r2SCAN predicts that Pt4AgAu4 (I4/mmm) has an abs(C_Q) for Au of 58.4 MHz and a highest pure quadrupole resonance frequency of gold of 29.8 MHz.

r2SCAN gives VIrB3 (Cmcm) an abs(C_Q) for Ir of 93.5 MHz and a highest pure quadrupole resonance frequency of iridium of 48.8 MHz.

r2SCAN gives Mg3PdAu (Cmcm) an abs(C_Q) for Au of 62.2 MHz and a highest pure quadrupole resonance frequency of gold of 31.1 MHz.

r2SCAN predicts that CaAuSi2 (P21/m) has an abs(C_Q) for Au of 311 MHz and a highest pure quadrupole resonance frequency of gold of 177 MHz.

r²SCAN+rVV10 predicts that K2Hg2Bi (Immm) has an abs(C_Q) for Hg of 362 MHz and a highest pure quadrupole resonance frequency of mercury of 182 MHz.

r2SCAN gives Ti3NiIr2ZnAl2 (Amm2) an abs(C_Q) for Ir of 352 MHz and a highest pure quadrupole resonance frequency of iridium of 177 MHz.

r2SCAN gives La2CoAu (Amm2) an abs(C_Q) for Au of 207 MHz and a highest pure quadrupole resonance frequency of gold of 119 MHz.

r²SCAN+U gives NiAu2GaO6 (C2/c) an abs(C_Q) for Au of 151 MHz and a highest pure quadrupole resonance frequency of gold of 82.0 MHz.

r²SCAN+rVV10 gives SrIrCl6 (C2/c) an abs(C_Q) for Ir of 347 MHz and a highest pure quadrupole resonance frequency of iridium of 174 MHz.

r²SCAN+U+rVV10 predicts that Ag3MnBr2Cl6 (P-1) has an abs(C_Q) for Br of 274 MHz and a highest pure quadrupole resonance frequency of bromine of 150 MHz.

r2SCAN predicts that Sr2AuAl4Si3 (P-4m2) has an abs(C_Q) for Au of 315 MHz and a highest pure quadrupole resonance frequency of gold of 157 MHz.

r2SCAN gives Ba2AuZn6Ga (C2/m) an abs(C_Q) for Au of 113 MHz and a highest pure quadrupole resonance frequency of gold of 62.5 MHz.

r2SCAN gives ZrAu2Zn6 (C2/m) an abs(C_Q) for Au of 175 MHz and a highest pure quadrupole resonance frequency of gold of 95.9 MHz.

r2SCAN gives TiAu3Zn5 (P63/mcm) an abs(C_Q) for Au of 281 MHz and a highest pure quadrupole resonance frequency of gold of 147 MHz.

r2SCAN gives SrMnIrP2 (I-4m2) an abs(C_Q) for Mn of 12.8 MHz, a highest pure quadrupole resonance frequency of manganese of 3.85 MHz, an electric field gradient V_zz at Ir of 16.4 ×10²¹ V/m², an EFG asymmetry (Ir) of 0.00, an abs(C_Q) for Ir of 324 MHz and a highest pure quadrupole resonance frequency of iridium of 162 MHz.

r2SCAN gives SrCa3Ir (C2/m) an abs(C_Q) for Ir of 209 MHz and a highest pure quadrupole resonance frequency of iridium of 104 MHz.

r2SCAN gives Sc2IrPd3Ge4 (P-4m2) an abs(C_Q) for Ir of 117 MHz and a highest pure quadrupole resonance frequency of iridium of 58.6 MHz.

r2SCAN predicts that BaIrZnAl2 (P4/mmm) has an abs(C_Q) for Ir of 52.3 MHz and a highest pure quadrupole resonance frequency of iridium of 26.1 MHz.

r2SCAN predicts that Ba7CaIr2O12 (R32) has an abs(C_Q) for Ir of 558 MHz and a highest pure quadrupole resonance frequency of iridium of 285 MHz.

r2SCAN gives BaIr2Sn2 (I4/mmm) an abs(C_Q) for Ir of 81.7 MHz and a highest pure quadrupole resonance frequency of iridium of 40.8 MHz.

r2SCAN predicts that Y5Ir2Bi (I4/mcm) has an abs(C_Q) for Bi of 9.93 MHz and a highest pure quadrupole resonance frequency of bismuth of 1.65 MHz.

r2SCAN predicts that Rb2Hg2TeO6 (C2/m) has an abs(C_Q) for Hg of 297 MHz and a highest pure quadrupole resonance frequency of mercury of 153 MHz.

r2SCAN gives TiAuB (Cmcm) an abs(C_Q) for Au of 163 MHz, a highest pure quadrupole resonance frequency of gold of 81.7 MHz and an EFG asymmetry (B) of 0.43.

r2SCAN gives K4IrO5 (I4) an abs(C_Q) for Ir of 1198 MHz and a highest pure quadrupole resonance frequency of iridium of 599 MHz.

r2SCAN gives Ca2Au2Ge (C2/c) an abs(C_Q) for Au of 548 MHz and a highest pure quadrupole resonance frequency of gold of 279 MHz.

r2SCAN gives RbAu(IO3)4 (C2) an abs(C_Q) for Au of 178 MHz and a highest pure quadrupole resonance frequency of gold of 89.3 MHz.

r²SCAN+rVV10 predicts that MgHgTe2 (P-4m2) has an abs(C_Q) for Hg of 6.81 MHz and a highest pure quadrupole resonance frequency of mercury of 3.40 MHz.

r2SCAN predicts that NbIrZn (Cmcm) has an abs(C_Q) for Ir of 202 MHz and a highest pure quadrupole resonance frequency of iridium of 115 MHz.

r2SCAN gives LiHgZn2F8 (Cmmm) an abs(C_Q) for Hg of 147 MHz and a highest pure quadrupole resonance frequency of mercury of 84.0 MHz.

r2SCAN gives LaIr4Ge6 (I-42m) an abs(C_Q) for Ir of 188 MHz and a highest pure quadrupole resonance frequency of iridium of 97.7 MHz.

r2SCAN predicts that Pd2Cu5Au2 (C2/m) has an abs(C_Q) for Au of 57.3 MHz and a highest pure quadrupole resonance frequency of gold of 32.2 MHz.

r2SCAN predicts that CaY3Ir (P21/m) has an abs(C_Q) for Ir of 462 MHz and a highest pure quadrupole resonance frequency of iridium of 241 MHz.